| Compound | Symmetry | System | Functional | Remark | Result | lab value |
|---|---|---|---|---|---|---|
| As3 Ga1 Sb2 | Imm2, No. 44 | in the In₂GaAs₃ lattice | DFT (PBEsol) | - | N(E) within ~0.2 eV of EF 0.552 states/eV per atom | - |
| Pd2 Si2 Y1 | I4/mmm, No. 139 | - | vdW-DF-cx | - | N(E) within ~0.2 eV of EF 0.492 states/eV per atom | - |
| Ag1 Al1 Co2 | P6̄m2, No. 187 | - | DFT (PBE) | doubtful | N(E) within ~0.2 eV of EF 1.123 states/eV per atom | - |
| PdCo2Ni | P21/m | - | r2SCAN meta-GGA | - | N(E) within ~0.2 eV of EF 0.761 states/eV per atom; spin polarization around the Fermi energy -64.89 %; largest on-site spin moment 1.952 μ_B | - |
| Ge2 Pd1 Ti1 | Pmn2₁, No. 31 | - | AM05 | - | N(E) within ~0.2 eV of EF 0.353 states/eV per atom | - |
| α-WP₂ | - | shear strain of +4.5% between the [010] and [001] directions | WC | - | N(E) within ~0.2 eV of EF 0.273 states/eV per atom | - |
| C4 Hf1 Nb1 Ta2 V2 | Pm, No. 6 | - | DFT-LDA | - | N(E) within ~0.2 eV of EF 0.281 states/eV per atom | - |
| Ir1 O4 Rh1 | Cmmm, No. 65 | -2% (100) biaxial strain | PW91 | - | N(E) within ~0.2 eV of EF 0.530 states/eV per atom; E_strained − E_unstrained 17.58 meV per atom; mean in-plane normal stress in the tension-positive convention -13.71 GPa | - |
| B20 MnSi | - | - | DFT (PBEsol) | - | N(E) within ~0.2 eV of EF 0.674 states/eV per atom; spin polarization around the Fermi energy -38.30 %; largest on-site spin moment 0.951 μ_B | ordered moment 0.4 μB (B20, for Mn, approximate, low-temperature helical phase) |
| Co1 Ga5 Sc1 | P4/mmm, No. 123 | - | DFT (PBEsol) | - | N(E) within ~0.2 eV of EF 0.302 states/eV per atom | - |
| Mo1 S5 V1 | I4mm, No. 107 | - | revPBE | - | N(E) within ~0.2 eV of EF 0.642 states/eV per atom | - |
| Nb1 S5 Se1 W2 | - | freestanding sheet | r2SCAN+rVV10 | - | N(E) within ~0.2 eV of EF 0.323 states/eV per atom | - |
| Zn2CrGe2 | Imm2 | - | RPBE | - | N(E) within ~0.2 eV of EF 0.353 states/eV per atom; spin polarization around the Fermi energy 18.47 %; largest on-site spin moment 3.876 μ_B | - |
| Mg1 O3 Ru1 | R3̄, No. 148 | in the MgFeO₃ lattice | DFT (PBE) | - | N(E) within ~0.2 eV of EF 0.778 states/eV per atom; spin polarization around the Fermi energy 9.07 %; largest on-site spin moment 0.319 μ_B | - |
| Au1 Pt1 | R3̄m, No. 166 | - | LAK | - | N(E) within ~0.2 eV of EF 0.483 states/eV per atom; average vF 7.518 10⁵ m/s | - |
| LiCaAgAl | F-43m | - | DFT (PBE) | - | N(E) within ~0.2 eV of EF 0.568 states/eV per atom; average vF 4.705 10⁵ m/s; isotropic shear modulus μ (Hill approximation) 11.13 GPa; modulus of elasticity (Hill average) 30.69 GPa; C11 54.12 GPa; C12 36.20 GPa | - |